Calculated properties

At the r2SCAN+rVV10 level, C9H25IN3NaO (C2/m, no. 12) shows a number of electrons in occupied 1s states per H atom of 0.7, a VBM-referenced center of mass of the occupied H 1s partial DOS of -5.37 eV, a number of electrons in occupied 5p states per I atom of 5.6 and a VBM-referenced center of mass of the occupied I 5p partial DOS of -0.53 eV.

According to DFT (r2SCAN), ScTi4Pt5 (P4/mmm, no. 123) has a width of the energy range where the principal components of Re ε differ in sign of 0.00 eV and a mean imaginary dielectric constant ε₂ due to interband transitions at wavelengths of 800 to 2500 nm of 33.

At the r2SCAN+rVV10 level, C4H12N2O13Sr2 (P-1, no. 2) shows an effective mass of electrons at an angle of 9° to the crystallographic b axis of 22 m₀ and a m_e* (8° from [100]) of 36 m₀.

At the DFT (r2SCAN) level, NdBN2 (R-3c, no. 167) (remark: 4f levels left out) shows a distance to the convex hull of 0.0 meV atom⁻¹ and a density of 6.17 g cm⁻³. Measurements on it find a density of 6.24 g/cm³ (rhombohedral, calculated from X-ray cell).

According to r2SCAN+rVV10, Ba5Sb4 (Cmce, no. 64) has a C11 of 58.4 GPa, a C12 of 15.0 GPa, a C13 of 15.5 GPa, a C22 of 61.5 GPa, a C23 of 19.8 GPa and a C33 of 60.9 GPa.

At the r2SCAN+rVV10 level, Rb2MnSe2 (Ibam, no. 72) shows a total magnetic moment per atom of 0.00 μB per atom.

According to hybrid DFT (HSE06), CsTlHg2Se4 (I222, no. 23) has a calculated bandgap energy of 2.04 eV.

According to r2SCAN+rVV10, Sn2Te5 (C2/m) has a number of electrons in occupied 5s states per Sn atom of 1.8, a VBM-referenced center of mass of the occupied Sn 5s partial DOS of -6.55 eV, a number of electrons in occupied 5p states per Sn atom of 2.1, a number of electrons in occupied 5s states per Te atom of 1.9, a VBM-referenced center of mass of the occupied Te 5s partial DOS of -11.38 eV and a number of electrons in occupied 5p states per Te atom of 4.1.

At the hybrid DFT (HSE06) level, C7H4FO5PZn2 (P21/c) shows a calculated bandgap energy of 4.67 eV.

According to DFT (r2SCAN), YCu3Al2 (Cmmm, no. 65) has a volume of 15.7 Å³/atom.

At the DFT (r2SCAN) level, Zr2NiSi2 (C2/m, no. 12) shows a lightness in the CIE L*a*b* color space of 75, an a* (CIELAB colour) of 2, a CIE b* of 4 and a CIELAB chroma C* of 4.

According to hybrid DFT (HSE06), NdPdP (P63/mmc) (remark: 4f levels left out) has a calculated bandgap energy of 0.00 eV.